Computed values

crystal  space group  case  method  remark  result
CoPtPdNi intermetallic  I4̄m2  (100) slab, 3.8 Å thick layer  DFT-HSE06  -  electronic DOS in a window of about ±0.2 eV centered on the Fermi energy 0.385 states/eV per atom; spin polarisation of the electronic states near the Fermi level -21.30 %; largest atomic spin magnetic moment 2.438 μB
RuNi3Si8  Fmmm  neutral Ni interstitial, 24-atom cell, from the pure elements  DFT (LDA)  doubtful: it includes the strain energy of another functional's geometry  ΔE_f -0.22 eV
Au3In4Sn2  I-4m2  (100) surface, 4.6 Å film  DFT-r2SCAN  -  computed band gap E_g 0.00 eV
Zr₈ZnN₄ (zirconium zinc nitride)  P1̄  V_N⁰ defect, 26-atom cell, chemical potentials of the pure elements  DFT-r2SCAN  -  ΔE_f 4.21 eV
MgZrAl intermetallic  -  thin (101̄0)-oriented layer, around 14 Å in thickness, indices relative to the ordered structure's axes  HISS  -  work function φ 4.03 eV
Na₂ThF₆ (sodium thorium fluoride)  P3̄1m  (112̄0) slab, 11.3 Å thick layer  DFT-r2SCAN  -  IP 8.46 eV
WMoCu2Al8  P312  neutral Cu vacancy (next to 9 Al and 3 Mo), 36-atom cell  DFT-HSE06  -  electronic DOS in a window of about ±0.4 eV centered on the Fermi energy 0.447 states/eV per atom
Ti3Sn  Cmcm  (010) surface, 15.6 Å film  r2SCAN+D3(BJ)  -  work function φ 4.00 eV
Mg₂HgSe₃ (magnesium mercury selenide)  Cc  (010) slab, 6.4 Å thick layer  MVS  -  IP 6.40 eV
TaMoRhCo intermetallic  Fmmm  -  DFT-HSE06  -  average volume per atom 14.0 Å³ per atom
barium disilicide  P6/mmm  Sᵢ⁰ defect, in the barium-rich limit, using a cell of 36 atoms  MS1  doubtful: it includes the strain energy of another functional's geometry  ΔE_f 0.58 eV
ScV2AlO6  R3  neutral H interstitial, 40-atom cell  DFT-r2SCAN  -  displacement d_max of the most displaced host atom 0.203 Å